Computed values

Formula	System	Method	Remark	Result
dissociation of adsorbed AlH2(N(CH3)3) into adsorbed AlH2 and adsorbed N(CH3)3 on Al/Ni-terminated NiAl(110)	-	harmonic transition-state theory on rev-vdW-DF2	this method missed its lab check on barriers	log10 kf(200 °C) in s⁻¹ 6.6; log10 kf(300 °C) in s⁻¹ 7.8; log10 kf(400 °C) in s⁻¹ 8.7; log₁₀(k_−1/s⁻¹), reverse step, per site with θ = 1 for each reacting adsorbate, T = 300 °C 8.6
reaction Al(CH3)(Cp)* → Al(Cp)* + CH3* on Al-terminated θ-CuAl2(001)	-	harmonic transition-state theory on rev-vdW-DF2	this method missed its lab check on barriers; a bond is so stretched that an adsorbate may be little more than its pieces; the barrier may be far too high, as the path may not begin at the reactant's lowest pose; the path may not begin at the reactant's pose	log10 kf(200 °C) in s⁻¹ 8.3; log10 kf(300 °C) in s⁻¹ 9.3; log10 kf(400 °C) in s⁻¹ 10.0
reaction Ru(C6H6)(tmm)* → Ru(CH2C(CH)CH2)(C6H6)* + H* on Ru(0001)	tmm: trimethylenemethane	harmonic transition-state theory on r²SCAN+rVV10//rev-vdW-DF2	the same calculation in rev-vdW-DF2 missed its lab check on barriers	log10 kf(200 °C) in s⁻¹ 7.0; log10 kf(300 °C) in s⁻¹ 7.9; log10 kf(400 °C) in s⁻¹ 8.6; log₁₀(k_−1/s⁻¹), reverse step, per site with θ = 1 for each reacting adsorbate, T = 300 °C -16.2; common logarithm of the reaction probability per molecule striking the surface from the gas at 300 °C 0.0
CHCHCHCCCHO* + O* → CCHCHCCCHO* + OH* step on the (211) surface of Rh	-	harmonic transition-state theory on RPBE//rev-vdW-DF2	-	log10 of the forward rate constant in s⁻¹ at 200 °C, per site at unit coverages -1.7; log10 of the forward rate constant in s⁻¹ at 300 °C, per site at unit coverages 0.8; log10 of the forward rate constant in s⁻¹ at 400 °C, per site at unit coverages 2.6; log₁₀(k_−1/s⁻¹), reverse step, per site with θ = 1 for each reacting adsorbate, T = 300 °C -3.7
cyclo[C(CHCH)CCHCHCHCH](ads) + O(ads) → cyclo[C(CHCH)CCCHCHCH](ads) + OH(ads) on Mo(321)	-	harmonic transition-state theory on optB88-vdW//rev-vdW-DF2	the same calculation in rev-vdW-DF2 missed its lab check on barriers	log10 of the forward rate constant in s⁻¹ at 200 °C, per site at unit coverages 2.5; log10 of the forward rate constant in s⁻¹ at 300 °C, per site at unit coverages 4.4; log10 of the forward rate constant in s⁻¹ at 400 °C, per site at unit coverages 5.7; log₁₀(k_−1/s⁻¹), reverse step, per site with θ = 1 for each reacting adsorbate, T = 300 °C 2.4
the reaction Ir(C2H4)F5* → IrF5* + C2H4* on Ir(111)	-	harmonic transition-state theory on RPBE//rev-vdW-DF2	only an estimate, as no saddle converged	log10 kf(200 °C) in s⁻¹ -3.9; log10 kf(300 °C) in s⁻¹ -0.5; log10 kf(400 °C) in s⁻¹ 1.9; log₁₀(k_−1/s⁻¹), reverse step, per site with θ = 1 for each reacting adsorbate, T = 300 °C 1.7
dissociation of adsorbed CH3C(CH2)OH into adsorbed CH3C(CH)OH and H on Cu(111)	-	harmonic transition-state theory on rev-vdW-DF2	this method missed its lab check on barriers	log10 kf(200 °C) in s⁻¹ 0.7; log10 kf(300 °C) in s⁻¹ 2.8; log10 kf(400 °C) in s⁻¹ 4.3; log₁₀(k_−1/s⁻¹), reverse step, per site with θ = 1 for each reacting adsorbate, T = 300 °C 6.2; common logarithm of the reaction probability per molecule striking the surface from the gas at 300 °C -8.5
reaction NbH2Cp2* → NbH2(Cp)* + (Cp)* on Si-terminated NbSi2(10-12)	-	harmonic transition-state theory on RPBE//rev-vdW-DF2	a much lower path may exist; the saddle is mainly another motion than the bond's breaking	log10 kf(200 °C) in s⁻¹ -9.2; log10 kf(300 °C) in s⁻¹ -5.3; log10 kf(400 °C) in s⁻¹ -2.7
oxygen transfer from adsorbed MoOBr2 to the Si-terminated (10-11) surface of hexagonal MoSi2 to form adsorbed MoBr2	-	harmonic transition-state theory on rev-vdW-DF2	this method missed its lab check on barriers	log10 kf(200 °C) in s⁻¹ 0.5; log10 kf(300 °C) in s⁻¹ 2.7; log10 kf(400 °C) in s⁻¹ 4.2; log₁₀(k_−1/s⁻¹), reverse step, per site with θ = 1 for each reacting adsorbate, T = 300 °C 5.4
the reaction ZrCp2* → Zr(Cp)* + (Cp)* on Si-terminated ZrSi2(021) (axes c < a < b)	-	harmonic transition-state theory on RPBE//rev-vdW-DF2	DFT didn't follow the whole path	log10 kf(200 °C) in s⁻¹ 2.3; log10 kf(300 °C) in s⁻¹ 4.3; log10 kf(400 °C) in s⁻¹ 5.7; log₁₀(k_−1/s⁻¹), reverse step, per site with θ = 1 for each reacting adsorbate, T = 300 °C 2.0
elementary step Ru(C6H6)* → Ru* + C6H6* on the Al-terminated RuAl(100) slab	-	harmonic transition-state theory on rev-vdW-DF2	this method missed its lab check on barriers; only an estimate, as no saddle converged	log10 kf(200 °C) in s⁻¹ -9.1; log10 kf(300 °C) in s⁻¹ -5.3; log10 kf(400 °C) in s⁻¹ -2.5; log₁₀(k_−1/s⁻¹), reverse step, per site with θ = 1 for each reacting adsorbate, T = 300 °C 5.5
elementary step Hf(NH)I4* → Hf(NH)I3* + I* at the Hf/N-terminated (100) surface of HfN	-	harmonic transition-state theory on RPBE//rev-vdW-DF2	the program warned about an electronic state	log10 kf(200 °C) in s⁻¹ 8.9; log10 kf(300 °C) in s⁻¹ 9.5; log10 kf(400 °C) in s⁻¹ 10.0; log₁₀(k_−1/s⁻¹), reverse step, per site with θ = 1 for each reacting adsorbate, T = 300 °C 1.6
C2H5* → C2H4* + H* on the Al-terminated Al3Ta(110) surface	-	harmonic transition-state theory on RPBE//rev-vdW-DF2	-	log10 kf(200 °C) in s⁻¹ 0.0; log10 kf(300 °C) in s⁻¹ 2.2; log10 kf(400 °C) in s⁻¹ 3.8; log₁₀(k_−1/s⁻¹), reverse step, per site with θ = 1 for each reacting adsorbate, T = 300 °C 9.8
the reaction Ti(Cp)* + H* → Ti* + CpH* on Si-terminated TiSi(210) (axes b < c < a)	-	harmonic transition-state theory on RPBE//rev-vdW-DF2	a lower minimum lies just before the saddle; only an estimate, as no saddle converged	log10 of the forward rate constant in s⁻¹ at 200 °C, per site at unit coverages -17.2; log10 of the forward rate constant in s⁻¹ at 300 °C, per site at unit coverages -11.8; log10 of the forward rate constant in s⁻¹ at 400 °C, per site at unit coverages -7.9
loss of one Br atom from adsorbed SiBr3N(CH3)2 to the surface, forming SiBr2N(CH3)2* and Br*, on Si-terminated TiSi2 (C54) (111)	-	harmonic transition-state theory on RPBE//rev-vdW-DF2	the reactant is unbound in this method, so this means little	log10 kf(200 °C) in s⁻¹ 5.5; log10 kf(300 °C) in s⁻¹ 6.8; log10 kf(400 °C) in s⁻¹ 7.7
reaction Mo((CH3)3CN)2(NH2)* → Mo((CH3)3CN)2(NH)* + H* on Mo/N-terminated β-Mo2N(001)	-	harmonic transition-state theory on RPBE//rev-vdW-DF2	the program warned about an electronic state	log10 kf(200 °C) in s⁻¹ 5.0; log10 kf(300 °C) in s⁻¹ 6.6; log10 kf(400 °C) in s⁻¹ 7.7; log₁₀(k_−1/s⁻¹), reverse step, per site with θ = 1 for each reacting adsorbate, T = 300 °C 4.4